Calculated properties

crystal, space group, case, experiment, functional, result
V2SiC, P63/mmc, -, -, r²SCAN, shear modulus μ 132 GPa; Young's modulus of elasticity 330 GPa
Ga4Al2O9, P-3c1, carriers: holes, -, "HSE06 with spin-orbit coupling where it matters, averaged at 300 K, over all directions", ⟨m_h*⟩ (HSE06) 2.20 m_e
K2Te2O5, P21/c, -, -, r²SCAN, electron polaron level below the CBM 3.19 eV; energy gain on self-trapping of an excess electron 1.18 eV; Te-centered electron polaron level depth 3.19 eV
PbGe3Se4, Pm, -, -, r²SCAN, shear modulus μ 17 GPa; Young's modulus of elasticity 40 GPa
Al2Mn2B, Cmcm, -, -, r²SCAN, magnetic moment per atom 0.0 μB per atom
K2NiF4-type TiSr2O4, -, -, -, "RPA on RPBE's orbitals, for r2SCAN+rVV10's lowest face", RPA surface energy 0.79 J/m^2
Zr2BS, P63/mmc, -, -, r²SCAN, magnetic moment per atom 0.0 μB per atom
VTi4Si3, I4/mcm, (411) slab, -, r²SCAN, work function Φ 4.0 eV
MgCN2, R-3m, -, formation enthalpy -60.3 kcal/mol (298 K), r²SCAN, formation enthalpy -0.8 eV atom⁻¹
Hf8Cr8PbAg7S32, Fmm2, -, -, r²SCAN, density 5.47 g/cm³; energy relative to competing phases 35 meV/atom; E_coh 4.68 eV atom⁻¹; DOS at E_F 0.21 per eV per atom
RuNi, P4/mmm, "(201) slab, spin-unpolarized", -, r²SCAN, surface energy σ 2.6 J/m^2
Tb5SiSe5, C2/m, -, -, r2SCAN+rVV10, mean atomic volume 26 Å³ per atom